First-principles data

We ran r2SCAN on Ba2Mg5Ag4 (No. 69) and found that its shortest Mg–Ag bond length is 2.71 Å and its shortest Ba–Ag bond length is 3.57 Å. When SrYGa (No. 63) is calculated with r2SCAN, the principal component of the electric field gradient at the strontium site is 4.26 ×10²¹ V/m², the quadrupole asymmetry parameter for strontium is 0.58, the absolute value of the nuclear quadrupole coupling constant of strontium is 31.4 MHz, the position of the highest-frequency peak in the strontium NQR spectrum is 5.09 MHz, the principal component of the electric field gradient at the yttrium site is 5.38 ×10²¹ V/m² and the quadrupole asymmetry parameter for yttrium is 0.37. When NiPd3 (Pm-3m) is calculated with r2SCAN, the Ni 3d partial density of states at the Fermi level per eV per Ni atom is 1.91 and the Pd 4d partial density of states at the Fermi level per eV per Pd atom is 0.96. When La4CuGe3 (No. 25) is calculated with r2SCAN, the shortest Cu–Ge bond length is 2.54 Å, the distance between nearest germanium atoms is 2.70 Å, the shortest La–Cu bond length is 3.15 Å and the shortest La–Ge bond length is 3.16 Å.